We ran HSE06 on r2SCAN+rVV10 geometries on vacancy-compensated Er-doped Pca2₁ ZrO2, Er on 6.25% of cation sites and vacancies on 1.56% of O sites (clamped to the polar phase's (111) plane at -2% biaxial strain, in its own lowest orientation, one quasi-random Zr30Er2O63 cell) (remark: not checked against measurements; 4f levels left out) and found that its highest occupied energy level vs. that of the ferroelectric Pca2_1 film, aligned on the anions is 0.00 eV and its anion-aligned conduction band edge, with the polar Pca21 film's conduction band edge as zero is 0.00 eV.